Calculated properties

1. Zn2ZrTiO6 in R3: SevenNet-l3i5+D3(BJ) (machine-learned potential) elastic constant C44 60.67 GPa, Poisson's ratio (Hill average) 0.346, longitudinal speed of sound in a polycrystal 6.980 km/s, transverse speed of sound in a polycrystal 3.390 km/s, elastic Debye temperature 508.1 K
2. NaIrTe2 in P6_3/mmc: MACE-MPA-0+D3(BJ) (machine-learned potential) elastic constant C44 11.37 GPa, Poisson's ratio (Hill average) 0.314
3. BeHg3Te4 in P-4m2: PET-MAD-S 1.6 (machine-learned potential) elastic constant C44 22.86 GPa, Poisson's ratio (Hill average) 0.332, longitudinal speed of sound in a polycrystal 2.986 km/s, transverse speed of sound in a polycrystal 1.496 km/s, elastic Debye temperature 157.5 K
4. MgZn6Te7 in R3m: PET-OMat-S (machine-learned potential) elastic constant C44 14.95 GPa, Poisson's ratio (Hill average) 0.307, longitudinal speed of sound in a polycrystal 3.485 km/s, transverse speed of sound in a polycrystal 1.839 km/s, elastic Debye temperature 196.5 K
5. MgSc2Se in R-3m: MACE-MPA-0 (machine-learned potential) elastic constant C44 33.84 GPa, Poisson's ratio (Hill average) 0.285, longitudinal speed of sound in a polycrystal 4.994 km/s, transverse speed of sound in a polycrystal 2.739 km/s, elastic Debye temperature 320.2 K
6. MgZn4S5 in R3m: PET-OMAD-S (machine-learned potential) elastic constant C44 23.15 GPa, Poisson's ratio (Hill average) 0.322, longitudinal speed of sound in a polycrystal 5.406 km/s, transverse speed of sound in a polycrystal 2.768 km/s, elastic Debye temperature 340.9 K
7. NiGaSn in F-43m: DFT-r2SCAN elastic constant C44 45.11 GPa, Poisson's ratio (Hill average) 0.317, longitudinal speed of sound in a polycrystal 4.568 km/s, transverse speed of sound in a polycrystal 2.366 km/s, elastic Debye temperature 305.3 K
8. Sc4SnN2Se in P-6m2: MACE-MPA-0 (machine-learned potential) elastic constant C44 78.49 GPa, Poisson's ratio (Hill average) 0.224, longitudinal speed of sound in a polycrystal 6.443 km/s, transverse speed of sound in a polycrystal 3.844 km/s, elastic Debye temperature 498.0 K
9. RhCu2Ga in P4/mmm: PET-MAD-S 1.6 (machine-learned potential) elastic constant C44 93.25 GPa, Poisson's ratio (Hill average) 0.304, longitudinal speed of sound in a polycrystal 5.075 km/s, transverse speed of sound in a polycrystal 2.692 km/s, elastic Debye temperature 385.0 K
10. HfPtPdCu in I-4m2: PET-MAD-S 1.6 (machine-learned potential) elastic constant C44 76.95 GPa, Poisson's ratio (Hill average) 0.332, longitudinal speed of sound in a polycrystal 4.233 km/s, transverse speed of sound in a polycrystal 2.125 km/s, elastic Debye temperature 286.1 K
11. Ti2NbIn in Fm-3m: DFT-PBEsol elastic constant C44 64.49 GPa, Drude plasma energy (mean over directions) 4.263 eV, resistivity times mean free path, ρλ (mean over directions) 10.21 10⁻¹⁶ Ω m², Poisson's ratio (Hill average) 0.336, longitudinal speed of sound in a polycrystal 5.302 km/s, transverse speed of sound in a polycrystal 2.637 km/s
12. Be2Cd3Te5 in I-4m2: PET-OMat-S (machine-learned potential) elastic constant C44 23.33 GPa, Poisson's ratio (Hill average) 0.309, longitudinal speed of sound in a polycrystal 3.526 km/s, transverse speed of sound in a polycrystal 1.853 km/s, elastic Debye temperature 197.7 K
13. ZrTiNbN3 in P312: PET-OMat-S (machine-learned potential) elastic constant C44 119.4 GPa, Poisson's ratio (Hill average) 0.289, longitudinal speed of sound in a polycrystal 7.816 km/s, transverse speed of sound in a polycrystal 4.259 km/s, elastic Debye temperature 630.8 K
14. Zn5SSe2Te2 in R3m: Stillinger-Weber (force field) elastic constant C44 29.10 GPa, Poisson's ratio (Hill average) 0.321, longitudinal speed of sound in a polycrystal 5.074 km/s, transverse speed of sound in a polycrystal 2.608 km/s, elastic Debye temperature 299.1 K
15. Ti2AgIn in P4/mmm: SevenNet-l3i5 (machine-learned potential) elastic constant C44 49.44 GPa, Poisson's ratio (Hill average) 0.365, longitudinal speed of sound in a polycrystal 4.495 km/s, transverse speed of sound in a polycrystal 2.074 km/s, elastic Debye temperature 264.0 K
16. Mg2CdZnSe4 in P3m1: PET-OMat-S (machine-learned potential) elastic constant C44 15.04 GPa, Poisson's ratio (Hill average) 0.335, longitudinal speed of sound in a polycrystal 4.078 km/s, transverse speed of sound in a polycrystal 2.034 km/s, elastic Debye temperature 226.8 K
17. SrRuRhP2 in I-4m2: SevenNet-l3i5 (machine-learned potential) elastic constant C44 12.18 GPa, Poisson's ratio (Hill average) 0.357, longitudinal speed of sound in a polycrystal 4.354 km/s, transverse speed of sound in a polycrystal 2.051 km/s, elastic Debye temperature 258.9 K
18. VCoSi in F-43m: DFT (LDA) elastic constant C44 122.7 GPa, Poisson's ratio (Hill average) 0.275, longitudinal speed of sound in a polycrystal 7.880 km/s, transverse speed of sound in a polycrystal 4.387 km/s, elastic Debye temperature 626.3 K
19. In8NP7 in P-4m2: GFN1-xTB (tight binding) elastic constant C44 32.73 GPa, Poisson's ratio (Hill average) 0.330, Vickers hardness (empirical estimate) 3.865 GPa, longitudinal speed of sound in a polycrystal 4.628 km/s, transverse speed of sound in a polycrystal 2.332 km/s, elastic Debye temperature 265.0 K
20. LiZrIrPb in F-43m: DFT-HSE06 elastic constant C44 91.12 GPa, Poisson's ratio (Hill average) 0.295, longitudinal speed of sound in a polycrystal 4.459 km/s, transverse speed of sound in a polycrystal 2.406 km/s, elastic Debye temperature 309.3 K
21. ZnSiO3 in R3c: PET-OMAD-S+D3(BJ) (machine-learned potential) elastic constant C44 134.0 GPa, Poisson's ratio (Hill average) 0.260, longitudinal speed of sound in a polycrystal 9.038 km/s, transverse speed of sound in a polycrystal 5.148 km/s, elastic Debye temperature 841.1 K
22. CaRh3GaGe in P-6m2: DFT-HSE06 elastic constant C44 86.24 GPa, Poisson's ratio (Hill average) 0.269, longitudinal speed of sound in a polycrystal 5.610 km/s, transverse speed of sound in a polycrystal 3.153 km/s, elastic Debye temperature 405.7 K
23. SrCa2P2 in P-3m1: SevenNet-l3i5 (machine-learned potential) elastic constant C44 30.89 GPa, Poisson's ratio (Hill average) 0.266, longitudinal speed of sound in a polycrystal 5.048 km/s, transverse speed of sound in a polycrystal 2.849 km/s, elastic Debye temperature 307.9 K
24. Mg2In3AlO8 in R-3m: PET-OMAD-S (machine-learned potential) elastic constant C44 56.91 GPa, Poisson's ratio (Hill average) 0.330, longitudinal speed of sound in a polycrystal 6.353 km/s, transverse speed of sound in a polycrystal 3.200 km/s, elastic Debye temperature 466.5 K
25. Sc2CuAl in P4/mmm: PET-OMat-S (machine-learned potential) elastic constant C44 70.34 GPa, Poisson's ratio (Hill average) 0.290, longitudinal speed of sound in a polycrystal 5.727 km/s, transverse speed of sound in a polycrystal 3.113 km/s, elastic Debye temperature 391.9 K
26. CaCuAsN in P4/nmm: PET-OMat-S (machine-learned potential) elastic constant C44 38.07 GPa, Poisson's ratio (Hill average) 0.316, longitudinal speed of sound in a polycrystal 5.179 km/s, transverse speed of sound in a polycrystal 2.686 km/s, elastic Debye temperature 354.2 K
27. YScCu2O4 in P-3m1: MACE-MPA-0+D3(BJ) (machine-learned potential) elastic constant C44 11.55 GPa, Poisson's ratio (Hill average) 0.381, longitudinal speed of sound in a polycrystal 5.935 km/s, transverse speed of sound in a polycrystal 2.606 km/s, elastic Debye temperature 362.3 K
28. SrAg3Ga in I4mm: PET-OMat-S (machine-learned potential) elastic constant C44 14.37 GPa, Poisson's ratio (Hill average) 0.407, longitudinal speed of sound in a polycrystal 3.141 km/s, transverse speed of sound in a polycrystal 1.243 km/s, elastic Debye temperature 146.6 K
29. Nb4VC2N3 in P-6m2: MACE-MPA-0 (machine-learned potential) elastic constant C44 102.5 GPa, Poisson's ratio (Hill average) 0.327, longitudinal speed of sound in a polycrystal 8.506 km/s, transverse speed of sound in a polycrystal 4.316 km/s, elastic Debye temperature 651.2 K
30. Rb2LuScS4 in P-3m1: PET-MAD-S 1.6 (machine-learned potential) elastic constant C44 25.98 GPa, Poisson's ratio (Hill average) 0.256, longitudinal speed of sound in a polycrystal 4.535 km/s, transverse speed of sound in a polycrystal 2.598 km/s, elastic Debye temperature 293.2 K
31. WRu2Cu in Fm-3m: DFT-PBEsol elastic constant C44 157.0 GPa, Drude plasma energy (mean over directions) 5.352 eV, resistivity times mean free path, ρλ (mean over directions) 6.253 10⁻¹⁶ Ω m², Poisson's ratio (Hill average) 0.377
32. YPdAg4 in R3m: MACE-MPA-0 (machine-learned potential) elastic constant C44 32.26 GPa, Poisson's ratio (Hill average) 0.336, longitudinal speed of sound in a polycrystal 3.894 km/s, transverse speed of sound in a polycrystal 1.934 km/s, elastic Debye temperature 240.1 K